First-principles data

crystal	system	theory	remark	result
substrate-free Hf0.5Zr0.5O2 film with a thickness of 8 cation layers, cut parallel to the (101) plane of the polar Pca21 crystal	polar axis c, Hf and Zr in alternate planes, at +3% biaxial strain, with 1 × (OH⁻ added on the positive face and H⁺ added on the negative face) per 39 Å² cell	r2SCAN+rVV10	not checked against measurements	expansion (+) or contraction (−) of the 7–8 cation layer spacing relative to bulk (numbering starts at the face the polarization points toward) -12.3 %
substrate-free ZrO2 film with a thickness of 8 cation layers, cut parallel to the (001) plane of the polar Pca21 crystal	2 H2O added per 27 Å² cell on each of the two surfaces, polar c axis, (+) and (−) faces those of the as-cut slab	r2SCAN+rVV10	not checked against measurements; the film left that phase as it relaxed, and what it became depends on the search	expansion (+) or contraction (−) of the 7–8 cation layer spacing relative to bulk (numbering starts at the face the polarization points toward) 11.4 %
substrate-free HfO2 film with a thickness of 12 cation layers, cut parallel to the (011) plane of the polar Pca21 crystal	c-axis polarization, per 37 Å² cell: 1 extra F⁻ on the positive side, 1 F in place of O on the negative side	r2SCAN+rVV10	not checked against measurements	expansion (+) or contraction (−) of the 7–8 cation layer spacing relative to bulk (numbering starts at the face the polarization points toward) -0.4 %; expansion (+) or contraction (−) of the 8–9 cation layer spacing relative to bulk (numbering starts at the face the polarization points toward) 0.8 %; expansion (+) or contraction (−) of the 9–10 cation layer spacing relative to bulk (numbering starts at the face the polarization points toward) -1.2 %; expansion (+) or contraction (−) of the 10–11 cation layer spacing relative to bulk (numbering starts at the face the polarization points toward) 4.4 %; expansion (+) or contraction (−) of the 11–12 cation layer spacing relative to bulk (numbering starts at the face the polarization points toward) -9.6 %